Simulation summary

Formula; Space group; Case; Method; Result
trigonal Ga2Au2CaSr; #164; (11-20) surface, 4.6 Å thick film; HISS; work function Φ 3.37 eV
hexagonal Ir3Cr; #194; -; r2SCAN meta-GGA; "near-Fermi-level density of states (DOS, window half-width ≈ 0.2 eV) 0.662 states/eV per atom; spin polarisation near the Fermi level 37.91 %; largest single-site spin moment (m_max) 1.976 Bohr magnetons"